* Eu2CdBi2 [Cmc2_1]: DFT-PBEsol net moment 2.79 μB per atom
* Sr2MnZnO2Se2 [Cm]: r2SCANh net moment 0.00 μB per atom
* MnNiPtAl [F-43m]: MS0 net moment 1.26 μB per atom
* MgMnNi4Au2N2 [I4/mmm]: PBEsol+SOC (remark: not the ground state) net moment 0.35 μB per atom
* Mn3AsTe4 [I-42m]: DFT-PBEsol (remark: not the ground state) net moment 1.73 μB per atom
* Sc2MnAuC [P4/mmm]: DFT (r2SCAN) (remark: not the ground state) net moment 0.62 μB per atom
* Fe9AlZn2 [P-3m1]: DFT (r2SCAN) net moment 1.89 μB per atom
* Ni3Zn [Pm-3m], keeping the Ni3Al lattice: PBEsol+SOC net moment 0.31 μB per atom
* Ir2CoNi [C2/m], +1.5% axial strain in the [100] direction: PBEsol+SOC net moment 0.62 μB per atom
* nickel cyanamide [Cmcm]: DFT (r2SCAN) net moment 0.00 μB per atom
* W3Pt6Co2Cu [Cmmm]: optB88-vdW net moment 0.36 μB per atom
* MnVCo6Al4 [I4/mmm]: r2SCAN+SOC (remark: doubtful) net moment 0.54 μB per atom